Crystal & Symmetry & System & Method & Remark & Result \\
\hline
zinc-blende boron phosphide & No. 216 & substitutional arsenic on the boron site, 1 × 10²⁰ cm⁻³ defects in the +1 charge state, 1 unpaired electron each, excluding scattering by free carriers & PBEsol (partly with r²SCAN force constants) + T-matrix and Boltzmann transport & the same calculation in r2SCAN missed its lab check on dopants that give free carriers; leaves out scattering by the defect's spin or reorientation; from a small supercell, whose images affect the defect strongly & lattice thermal conductivity at 300 K (free paths limited by boundaries to 20 nm) 26.0 W/(m K); lattice thermal conductivity at 300 K (free paths limited by boundaries to 100 nm) 56.0 W/(m K); lattice thermal conductivity at 300 K (free paths limited by boundaries to 1000 nm) 89.4 W/(m K) \\
gallium antimonide & No. 216 & B_Ga at the (110) APB, q = 0, with respect to the same defect in the bulk & HSE06 on r²SCAN geometries (VASP) & not checked against measurements & site energy (1.0 Å from the fault's middle, beside 1 Ga and 3 Sb) -0.225 eV; site energy (3.3 Å from the fault's middle, beside 4 Sb) -0.002 eV \\
wurtzite Al0.75Sc0.25N with As on 4.17% of the anion sites & - & stress-free, one quasi-random Al36Sc12N46As2 cell, single domain & r2SCAN & not checked against measurements & piezoelectric constant e33 1.91 C/m²; piezoelectric constant e31 -0.59 C/m²; piezoelectric constant e15 -0.24 C/m²; piezoelectric constant e31,f of a clamped film -1.41 C/m² \\
Ge substituting for N in free-standing single-layer h-BN & - & - & rev-vdW-DF2 & such values missed their lab check & transition level above valence band (+1/0) 0.21 eV; transition level relative to the vacuum level (+1/0) -5.77 eV; transition level above valence band (0/-1) 2.48 eV; transition level relative to the vacuum level (0/-1) -3.49 eV \\
rs-AlN with 41.7 cation% Sc & - & zero stress, one Al28Sc20N48 special quasirandom structure (SQS) & HSE06 on r²SCAN+rVV10 geometries & the same calculation in r2SCAN+rVV10 missed its lab check & energy relative to the wurtzite phase -19.9 meV per formula unit \\
Ga dangling bond back-bonded to three N atoms near the interface of Si3N4 on the polar faces of Al0.25Ga0.75N & - & 0.6 Å into the Al0.25Ga0.75N from interface 1, the metal face, (0001), of Al0.25Ga0.75N against Si3N4, total charge 0, reaction: Ga-H + HF → Ga-F + H2 & r²SCAN+rVV10 & one path at one site in one model; the bonds that change differ from those named; the start was held apart, and is no minimum; not checked against measurements & energy of the initial state relative to the neutral passivated site alone and HF in the gas 1.67 eV \\
rhodium aluminide & No. 221 & suspended 0.82 nm diameter [100]-oriented nanowire, Al6Rh6 per period, 12 atoms in total & r2SCAN & not checked against measurements & excess energy over the bulk crystal (0 K) 0.953 eV/atom; excess energy per nominal surface area (0 K) 2.38 J/m² \\
isolated system of one neutral lanthanum atom and one neutral iridium atom & - & lowest-lying state found, central collision (b = 0), energy in the centre-of-mass frame & scalar-relativistic LDA & not checked against measurements; lacks spin-orbit coupling, which matters here & distance of closest approach (at 1 eV) 1.674 Å; distance of closest approach (at 3 eV) 1.646 Å; distance of closest approach (at 10 eV) 1.567 Å; distance of closest approach (at 30 eV) 1.432 Å; distance of closest approach (at 100 eV) 1.223 Å; distance of closest approach (at 300 eV) 1.008 Å \\
Pmmn Cu3Al(100) with a flat, clean surface & - & 92 Å² surface cell, with the a axis shorter than b & r2SCAN & not checked against measurements & fraction of reflected electrons that keep their in-plane wavevector 1; fraction of electrons reflected into another band 0.13 \\
gas-phase reaction Al(NH2)(NMe2)2 → Al(NMe2)2 + NH2 & - & - & a collision-limit estimate on PBE0-D3(BJ) & not checked against measurements & log10 of an upper bound on the high-pressure rate constant in s⁻¹ (200 °C) -28.7; log10 of an upper bound on the high-pressure rate constant in s⁻¹ (300 °C) -20.5; log10 of an upper bound on the high-pressure rate constant in s⁻¹ (400 °C) -14.8 \\
InGaZnO4 in the amorphous phase & - & H atom (of a hydroxyl; nearest O at 1.000 and 1.76 Å; its O has Ga at 1.87 Å (which has 4 O), Zn at 2.09 Å (4 O), Zn at 2.09 Å (4 O)) at interstitial H (charge +1; as a hydroxyl; nearest metals Ga at 2.5 Å, Zn at 2.5 Å, Zn at 2.5 Å, Zn at 2.6 Å and Ga at 3.0 Å) & HSE06 on r²SCAN geometries & such values missed their lab check, which had only other elements; a learned potential made the glass & quadrupole coupling C_Q of ²H 0.195 MHz; field-gradient asymmetry η 0.03 \\
indium arsenide & No. 216 & As_In at the (111) intrinsic stacking fault, q = 0, with respect to the same defect in the bulk & PBEsol on rescaled r²SCAN geometries (VASP) & not checked against measurements & site energy (0.4 Å from the fault's middle towards the cation face, in hexagonal stacking) -0.055 eV; site energy (3.1 Å from the fault's middle towards the anion face, in hexagonal stacking) -0.007 eV \\
amorphous HfO2 with 6.7 OH per nm² & - & reaction Hf(NMe2)4 → HfC8H24N4(H)* (in which the surface's O-H bond parts, with what it took from the surface in brackets; Hf(NMe2)4 = tetrakis(dimethylamido)hafnium) at a full inhibitor layer of chlorotrimethylsilane (bound by SiMe3Cl + H* → SiC3H9* + HCl; 2.5 per nm²), 1.19 nm² cell & r²SCAN+rVV10 & one patch of a glass that a learned potential made & Bader charge of the reacting O atom at the transition state -1.31 e; Bader charge of the reacting H atom at the transition state 0.57 e; Bader charge of the reacting N atom at the transition state -1.22 e \\
single Re adatom on a free-standing pristine 1H-MoSe2 monolayer & - & saddle-point geometry for through-sheet diffusion & r²SCAN+rVV10 & - & deformation energy of the sheet 2.94 eV \\
Ge-Si oxidation reaction of Ge(OH)3-SiH3 (a molecular model of SiGe) with aqueous peroxyacetic acid & - & explicit solvation by 3 further H2O, 1 mol/L etchant, a pathway other than the lowest identified, oxidation proceeding in one step & ωB97M-V/C-PCM//B3LYP-D4 & this method missed its lab check; ωB97M-V's barriers for Ge and SiGe are far above those from measured etch rates & Gibbs energy barrier at 25 °C (largest rise from the reactants or any minimum reached first) 92.7 kJ/mol \\
short-circuited capacitor of tetragonal P4mm KNbO3(001) with TiC(001) electrodes & - & 17 cation planes thick, ending in NbO2, rock-salt TiC strained to fit the film, abrupt single-domain model, planes counted from the interface that the polarization points away from & r²SCAN+rVV10 & not checked against measurements; the electrode is strained by up to 8.1% & out-of-plane polar cation-anion offset in cation plane 13 0.10 Å; out-of-plane polar cation-anion offset in cation plane 14 0.05 Å; out-of-plane polar cation-anion offset in cation plane 15 0.06 Å; out-of-plane polar cation-anion offset in cation plane 16 0.03 Å; out-of-plane polar cation-anion offset in cation plane 17 -0.04 Å \\
copper & No. 225 & Cr replacing Cu at the peak of the γ-surface path for a 1/2[1-10] displacement on (110) & r2SCAN & - & magnetic moment of Cr (on the site nearest the fault plane) 3.51 μB; magnetic moment of Cr (far from the fault) 3.40 μB \\
anatase titanium dioxide & No. 141 & complex formed by the oxygen vacancy and substitutional aluminum on the titanium site, charge +2, spin 1/2, about C1 symmetry, nucleus: O with 3 Ti at 2.05 to 2.23 Å, with the most spin & DD-PBE0 on HSE06 geometries & the defect's images may have set the spin's place & isotropic ¹⁷O hyperfine coupling a -41.9 MHz; axial ¹⁷O hyperfine coupling b (A∥ = a + 2b) -123 MHz; quadrupole coupling eQVzz/h of ¹⁷O -13.6 MHz; net spin on the atom (in its Voronoi cell) 0.840 electrons \\
CH2CHCH(ads) → CH2CHC(ads) + H(ads) on CoSi(100) with mixed Co/Si termination & - & - & r²SCAN+rVV10//rev-vdW-DF2 & the same calculation in rev-vdW-DF2 missed its lab check; the slab's lower magnetic state isn't used & activation barrier from the adsorbed reactant 0.98 eV \\
gallium arsenide & No. 216 & under [211] uniaxial tensile stress & r2SCAN & - & transverse strain (along [01-1], at 15% tensile strain) -2.4 %; transverse strain (along [01-1], at 17.5% tensile strain) -2.5 %; transverse strain (along [01-1], at 20% tensile strain) -2.6 %; transverse strain (along [01-1], at 22.5% tensile strain) -2.3 % \\
silicon & - & arsenic–vacancy pair, spin-polarized, total moment 1 μB at charge state 0 and 0 μB at charge state -1 & HISS & the spin is unsure; such values missed their lab check & emission width at 0 K (hole capture at charge -1) 0.10 eV \\
In2O3 in the amorphous phase & - & O atom (bonded to 3 In; 3.61 Å from the defect) at interstitial H (charge -1; as a hydroxyl; nearest metals In at 2.7 Å, In at 2.8 Å, In at 2.9 Å, In at 3.0 Å and In at 3.1 Å) & r2SCAN & such values missed their lab check; a learned potential made the glass; it may ionize in a larger cell; metals trap two of the electrons, and in HSE06 such forms are almost never as stable as charge +1 & quadrupole coupling C_Q of ¹⁷O 5.00 MHz; field-gradient asymmetry η 0.24 \\
a-In-Zn-O (cation ratio In:Zn = 1:1) & - & Zn atom (bonded to 4 O; 3.44 Å from the defect) at an O vacancy (charge +2; the missing O was bonded to 3 In and 2 Zn; nearest metals In at 2.0 Å, In at 2.4 Å, Zn at 2.5 Å, Zn at 2.7 Å and In at 2.7 Å) & r2SCAN & not checked against measurements; a learned potential made the glass; without the cell's charged background, about 0.2 eV higher per unit of positive charge; with the core hole its sign may differ & initial-state Zn 1s binding-energy shift (relative to its element's mean in the defect-free film) -0.17 eV; initial-state Zn 1s binding-energy shift (relative to the same atom without the defect) -0.08 eV \\
Ga in place of Al at the 180° domain wall on (21-30) in wurtzite AlN & - & an IDB* with a kink every 2½ cells, whose step moves those kinks, charge 0, one defect per 82 Å² of wall & PBEsol on r²SCAN+rVV10 geometries & not checked against measurements & binding energy to the wall (positive if they attract) 0.001 eV; size of its energy difference between the two domains 0.000 eV \\